DFT results

formula	system	theory	remark	⟨Y–X⟩ bond length [Å]	ECoN(Y)	⟨Ti–X⟩ bond length [Å]	ECoN(Ti)	⟨Li–X⟩ bond length [Å]	ECoN(Li)
anatase-phase TiO2 with 1 Y substituted for Ti and 1 Li inserted interstitially in a cell of 16 formula units	lowest arrangement found, stress-free, space group P1	r2SCAN+rVV10	not checked against measurements	2.169	5.8	1.947	5.8	1.943	4.6